First-principles data

[harmonic transition-state theory on RPBE//rev-vdW-DF2] the reaction CH3CCH* → CH3CC* + H* on Si-terminated Mo3Si(110): log10(k1/s⁻¹), forward step, T = 200 °C = 2.5, log10(k1/s⁻¹), forward step, T = 300 °C = 4.4, log10(k1/s⁻¹), forward step, T = 400 °C = 5.7, log10 of the backward rate constant in site⁻¹ s⁻¹ at 300 °C and unit coverages = 9.9, reactive sticking coefficient at 300 °C (log10) = -1.5
[RPBE on r²SCAN+rVV10 geometries] one Cs atom on unsupported monolayer h-BN with a four-atom pore (one B and its three neighbours missing) (remark: the same calculation in r2SCAN+rVV10 missed its lab check): E_ads at the most favorable site, referenced to the isolated atom, positive for binding = 0.49 eV, transition-state energy for penetration relative to the free atom = 6.84 eV, energy of the lowest-energy site referenced to the adatom on the pristine sheet = -0.58 eV, energy at the through-sheet saddle point with respect to an adatom on the defect-free sheet = 6.75 eV